Calculated properties

| crystal | symmetry | theory | result |
|---|---|---|---|
| cesium chromium telluride (CsCr₅Te₈) | C2/m | r²SCAN | ρ_calc 5.94 g/cm^3; cohesive energy (E_coh) 3.18 eV/atom; density of states at the Fermi level 0.19 per eV per atom |
| Zn₂SiS₄ | I-42m | DD-RSH-CAM with spin-orbit coupling | calculated DD-RSH-CAM Eg(min. direct) − Eg(fundamental) 0.26 eV |
| LiPF₆ | R-3 | r²SCAN | mean atomic volume 11 Å^3/atom |
| Mn2CuPSe | P-6m2 | the learned potential PET-OMATPES, at its own relaxed structure and not DFT's | equilibrium volume predicted by a machine-learned interatomic potential 17.19 Å^3/atom; MLIP formation energy (MLIP-relaxed structures) -0.507 eV/atom; MLIP energy above competing phases (MLIP-relaxed structures) 119 meV atom⁻¹ |
| potassium silver mercury sulfide (KAg₃HgS₃) | P-6c2 | HSE | calculated band gap 1.5 eV |
| WAs₂Te₂ | P3m1 | r2SCAN+D4 | net magnetic moment μ 0.0 μ_B/atom |
| CrNbF6 | P-1 | r2SCAN+U | compression modulus 15 GPa |
| lanthanum nickel aluminum iodide (La₈Ni₄Al₄I₃) | P-6m2 | PET-OMat, harmonic (on a structure that the potential relaxed and DFT didn't) | minimum optical mode frequency at Γ from a machine-learning force field (MLFF, imaginary modes negative) 41 cm⁻¹; MLIP highest zone-center phonon frequency without the non-analytical correction 368 cm⁻¹; lowest phonon frequency at cell-doubling wavevectors from a machine-learning potential (negative if imaginary) 23 cm⁻¹; wavenumber of the largest imaginary mode from a machine-learned force field (written as negative, 0 if absent) 0 cm⁻¹; highest phonon frequency from a machine-learned interatomic potential 373 cm⁻¹; average phonon frequency from a machine-learning interatomic potential 124 cm⁻¹ |